Simulation summary

According to MS-B86bl, the Ag_Ni defect in rhombohedral NiIr₄ [R3̄m] (1 in every 7 substituted) (remark: doubtful: it includes the strain energy of another functional's geometry) has a ΔE_sub of 1.1 eV.
At the r²SCAN level, the Ba_Cs defect in tetragonal CoK₂CsO₂ [I4/mmm] (1 in every 5 substituted) shows a ΔE_sub of 0.6 eV.
At the PET-OMat-S (machine-learned potential) level, the Si_Ge defect in hexagonal Zr₅Ge₃ [P6₃/mcm] (1 in every 12 substituted) shows a ΔE_sub of 0.0 eV.
According to GGA-PBEsol, the Lu_Sc defect (8-fold site) in tetragonal Ni₂PtSc₃ [P4/mmm] (1 in every 12 substituted) has a ΔE_sub of 0.1 eV.